Computed values

DFT-PBE run on 4H-SiC (P63mc), -1% biaxial strain in the (0001) plane finished: calculated smallest direct gap = 3.304 eV; vs experiment: unstrained SiC (3C, F-43m): smallest direct gap = 6.0 eV (298 K)
rVV10 run on GeSb2S2Te2 (R3m), +1% equibiaxial strain in (0001) (remark: without LO-TO splitting) finished: top optical phonon = 218 cm-1
DFT-PBEsol run on Bi2Te3, nanosheet finished: mean in-plane Young's modulus of the sheet = 52.30 N/m
DFT-PBEsol run on Ag5CuSn2 (Pm), +1% uniaxial strain along [001] finished: lattice constant a = 5.022 Å, lattice constant b = 4.694 Å, lattice constant c = 5.949 Å, density = 9.950 g/cm³, mean distance to the nearest neighbour = 2.848 Å, shortest distance from Ag to its first shell of neighbours = 2.811 Å